Calculated properties

formula	symmetry	method	calculated VBM–CBM gap [eV]
Ba1 Cd1 F1 Sb1	P4/nmm	HSE06	0.87